Simulation summary

r2SCAN+rVV10 gives Cu₂HgSe₃ (#160) an E_form of -0.06 eV atom⁻¹.

r²SCAN gives Nb₅S₈ (#194) a density ρ of 4.89 g cm⁻³, an energy relative to the most stable decomposition products of -7 meV/atom, a cohesion energy of 5.62 eV atom⁻¹ and a DOS(E_F) of 0.32 per eV per atom.

r2SCAN+U predicts that Sr₂GaMoO₆ (#87) has a volume per atom of 12.1 Å3/atom.

r²SCAN gives the (100) face of LiNdSn₂O₆ (#26) a specific surface energy of 1.47 J/m^2.

r2SCAN+rVV10 gives PdSnF₆ (#148) a density ρ of 5.21 g cm⁻³, an energy relative to the most stable decomposition products of -47 meV/atom and a cohesion energy of 3.91 eV atom⁻¹.

r2SCAN+rVV10 predicts that Hg₂₄Zn₇TaSe₃₂ (#121) has an E_form of -0.34 eV atom⁻¹.

r2SCAN+U, at the ground state's structure gives K₅La₄Si₄O₁₆F (#82) an estimated depth of the Ce³⁺ 5d level below the conduction band edge of 0.94 eV.

r²SCAN gives MgHfN₂ (#166) a net magnetization of 0.00 Bohr magnetons per atom.